| Compound | Space group | Case | Functional | Remark | Result |
|---|---|---|---|---|---|
| Ge2SbAuTe5 | P3m1 | substitutional Al impurity at the Ge site (AlGe) (site 1 of 2), 1 in 8 | optB88-vdW | doubtful: it includes the strain energy of another functional's geometry | substitution energy E_sub -0.69 eV |
| hexagonal nickel(II) selenide (10-10) | P63/mmc | 15.8 Å film | PBEsol | - | calculated VBM–CBM gap 0.00 eV |
| LiAuS | Fddd | neutral S vacancy (VS), 24-atom cell | PBE | - | average outward movement of the atoms coordinating the defect site -0.053 angstrom; displacement d_max of the most displaced host atom 0.501 angstrom |
| MgZnO2 | R-3m | - | PBEsol | - | unit cell dimension a 3.007 angstrom; lattice constant c 14.62 angstrom; mass density 5.296 g/cc; mean nearest-neighbour (NN) spacing 2.112 angstrom; shortest interatomic distance 2.104 angstrom |
| lutetium monotelluride (11-20) | P63/mmc | 10.0 Å film | PBEsol | - | mean nearest-neighbour (NN) spacing 2.914 angstrom; slab thickness d between the centres of the outermost atoms 8.369 angstrom; shortest interatomic distance 2.847 angstrom |
| GeBi4Te7 | P-3m1 | neutral Bi vacancy (VBi) (site 2 of 2), 36-atom cell, from the pure elements | MACE-MPA-0 (machine-learned potential) | doubtful: it includes the strain energy of another functional's geometry | formation energy 1.50 eV |
| Ta2NbV3N6 | P-6 | - | LDA | - | DOS near EF (about ±0.4 eV) 0.243 states/eV per atom |
| Si5C3Ge2 | I-4m2 | - | PBEsol | - | DOS near EF (about ±0.4 eV) 0.227 states/eV per atom |